DFT results

compound; symmetry; case; theory; remark; energy of formation [eV/atom]
monoclinic Ba₂CPNBr₂; Cm, no. 8; -; DFT (LDA); doubtful: it includes the strain energy of another functional's geometry; -1.38
tetragonal Pt₂NiAg; P4/mmm, no. 123; -; DFT (r2SCAN); doubtful: it includes the strain energy of another functional's geometry; -0.07
hexagonal SrPd₂In; P6₃/mmc, no. 194; -; GAM; doubtful: it includes the strain energy of another functional's geometry; -0.41
hexagonal Sc₃Ru₃BP₂; P6̄2m, no. 189; -; DFT (PBEsol); -; -1.12
cubic TaMnRuGa; F4̄3m, no. 216; -; PET-OMat-S (machine-learned potential); -; -0.34
tetragonal Fe₄GaSn₂Ge; I4mm, no. 107; -; DFT (r2SCAN); -; 0.46
rhombohedral Sn₂Si₇C; R3m, no. 160; -; DFT (r2SCAN); -; 0.23
monoclinic Sb₂WO₆; C2/m, no. 12; -; DFT (r2SCAN); doubtful: it includes the strain energy of another functional's geometry; -1.75
Ti4MoWSe2Te10; Cm; -; DFT (r2SCAN); doubtful: it includes the strain energy of another functional's geometry; -0.55
Ca4ZrPd5; P4/mmm; -; DFT (r2SCAN); -; -0.68
monoclinic Sr₅N₂SeS; Cm, no. 8; -; PET-MAD-S 1.6 (machine-learned potential); -; -1.43
rhombohedral MgPb₄S₂Se₃; R3m, no. 160; -; DFT (r2SCAN); -; -0.82
orthorhombic LaNi₂Zn₅; Immm, no. 71; -; PET-OMat-S (machine-learned potential); -; -0.30
monoclinic HfTa₆Mo₂; C2/m, no. 12; -; DFT (r2SCAN); -; -0.08
tetragonal SrCa₃Pd₄; P4/mmm, no. 123; -; DFT (r2SCAN); -; -0.62
trigonal HfZrN₂; P321, no. 150; -; DFT (PBEsol); -; -1.64
trigonal SrAu₂AgZn₂; P3̄m1, no. 164; -; optPBE-vdW; doubtful: it includes the strain energy of another functional's geometry; -0.44
triclinic Sb₂SeTe₂; P1̄, no. 2; two-dimensional crystal, 1L; r²SCAN+D3(BJ); -; -0.11
monoclinic Ti₂NbCo₄Ag; P2/m, no. 10; -; PET-OMat-S (machine-learned potential); -; -0.17
orthorhombic Ca₄SbTe₂Br; Cccm, no. 66; -; hybrid DFT (HSE06); doubtful: it includes the strain energy of another functional's geometry; -1.68
tetragonal NaAlSe₂; I4̄2d, no. 122; -; PET-OMat-S (machine-learned potential); -; -1.05
orthorhombic FeRuAl₆; Pmn2₁, no. 31; -; DFT (PBEsol); -; -0.39
triclinic Cd₂MgZnO₄; P1, no. 1; -; DFT (r2SCAN); -; -1.71
monoclinic Mg₈RuRh₃Ir₂Au₂; Pm, no. 6; -; DFT (PBEsol); -; -0.34
monoclinic Mg₄Zr₂Ag₃AuGa₄; Pm, no. 6; -; vdW-DF3-opt2; doubtful: it includes the strain energy of another functional's geometry; -0.31
tetragonal TiCu₈; I4/mmm, no. 139; -; OFR2; doubtful: it includes the strain energy of another functional's geometry; 0.02
YNi2B2C; I4/mmm; -; DFT (LDA); doubtful: it includes the strain energy of another functional's geometry; -0.57
tetragonal TaPd₂Zn; P4/mmm, no. 123; -; hybrid DFT (HSE06); doubtful: it includes the strain energy of another functional's geometry; -0.55
monoclinic TiW₃O₈; P2, no. 3; -; DFT (r2SCAN); -; -2.30
triclinic Pt₂I₃Br₂Cl; P1, no. 1; -; mBEEF; doubtful: it includes the strain energy of another functional's geometry; -0.35
monoclinic Al₂In₃GaN₂As₄; Cm, no. 8; -; DFT (PBEsol); -; -0.06
NaHgPbSb; F-43m; -; DFT (LDA); -; -0.18